According to MS-PBEl, Co4CuIn5 in P4/mmm (remark: doubtful: it includes the strain energy of another functional's geometry) has a heat of formation of 0.11 eV per atom.
According to DFT-r2SCAN, Hf2Pt3Cu3 in Pmmm has a N(E) within ~0.2 eV of E_F of 0.652 states/eV per atom.
At the DFT-PBEsol level, Ru2Pd8Ga in C2/m shows a ⟨d⟩ from the Ru site to its 12 NNs of 2.704 Å.
At the PBEsol+DMFT level, RuNiF6 in R-3 (on the lattice of FeNiF6) shows a long-time d-shell moment in the paramagnet (maximum over sites) of 1.904 μ_B and a largest equal-time local magnetic moment of any d shell of 2.088 μ_B.
According to SevenNet-l3i5 (machine-learned potential), RbKAgP in P21/m has a volume of 31.2 Å³ per atom.
At the HSE06+D3(BJ) level, C18H4Cl4As4S4 in P-1 (at 1 gigapascals) shows a volume of 14.6 Å³ per atom.
At the OFR2 level, TiNiAl6 in C2 shows a N(E) within ~0.4 eV of E_F of 0.410 states/eV per atom.
At the SevenNet-l3i5 (machine-learned potential) level, PtNi7 in P-6m2 (-1.2% equibiaxial strain in (0001)) shows a strain energy of 3.865 meV/atom and a mean in-plane normal stress in the tension-positive convention of -4.681 GPa.
According to DFT-PBEsol, Ga2AlAs3 in I-4m2 (+1.2% biaxial strain in the (001) plane) has a lowest q = 0 optical phonon frequency ν_opt (minus sign if imaginary) of 73.84 cm-1.
According to DFT-r2SCAN, InAl4N5 in Imm2 has a lattice parameter along the a axis of 3.162 Å, a unit cell dimension b of 15.95 Å, a cell parameter along the c axis of 4.480 Å, a volumetric mass density of 4.305 g/cc and a nearest-neighbor distance averaged over all atoms of 1.909 Å.
At the PET-OMat-S (machine-learned potential) level, Ta4ReWMnCu in Pmm2 shows a B_0 of 229 GPa.
At the DFT (LDA) level, β-indium monoselenide (ε_[0001] = +1%, uniaxial) shows a strain energy of 0.387 meV/atom and a σ (uniaxial, tension positive) of 0.405 GPa.
At the PET-OMAD-S (machine-learned potential) level, Sc5Ag4Zn in P4/mmm shows a G_Hill of 33.45 GPa, a Young's modulus (Voigt–Reuss–Hill average) of 88.49 GPa, an elastic stiffness c11 of 106.0 GPa, an elastic stiffness c12 of 71.03 GPa, an elastic stiffness c13 of 72.19 GPa and an elastic stiffness c33 of 106.1 GPa.
According to PET-OMat-S (machine-learned potential), Ta4CoFe3 in P4/mmm (remark: without LO-TO splitting) has an ω_max(Γ) of 210 cm-1.
At the SOGGA11 level, Ca3V2O7 in I4/mmm (constrained to the Sr3V2O7 lattice) shows a theoretical band gap E_g of 0.00 eV.
According to DFT-r2SCAN, ullmannite-type IrBiSe (ε_[111] = -0.8%, uniaxial) has a hole effective mass m_h* harmonically averaged over directions of 0.353 mₑ, a strain energy of 0.721 meV/atom and a σ (uniaxial, tension positive) of -1.349 GPa.
According to SCAN+rVV10, Al4Ni3Ag in P-4m2 (ε_[001] = -0.8%, uniaxial) has a N(E) within ~0.2 eV of E_F of 0.336 states/eV per atom.
At the DFT (LDA) level, B35 iron germanide (ε_[11-20] = +2.4%, uniaxial) shows a total magnetic moment per atom of 0.58 μB per atom. When unstrained FeGe (B20, P213) is measured, the saturation moment per atom is 0.5 μB (bulk, field-saturated helimagnet).
At the TM level, Ba5YC6 in C2/m shows a theoretical band gap E_g of 0.00 eV.
At the DFT-r2SCAN level, AgSb in Cmcm shows a N(E) within ~0.2 eV of E_F of 0.450 states/eV per atom and an average v_F of 9.674 10⁵ m/s.
According to DFT-r2SCAN, BaSrTiS4 in I4mm has a volume of 24.7 Å³ per atom.
According to DFT-r2SCAN, TaSi3C4 in Amm2 (at 6 gigapascals) has a maximum distance from Si to its first-shell neighbors of 1.941 Å and a volume change of -2.669 %.
According to DFT (LDA), SrCd2YTe4 in Imma (Imma site ordering, fraction of unlike pairs = 62%) has a N(E) within ~0.4 eV of E_F of 0.421 states/eV per atom.
According to DFT-HSE06, TaCo4Au in F-43m (ferromagnetic (001) sheets with alternating magnetization) (remark: doubtful: it includes the strain energy of another functional's geometry) has a total energy with respect to the ferromagnetically initialised solution of 291.6 meV per Co atom.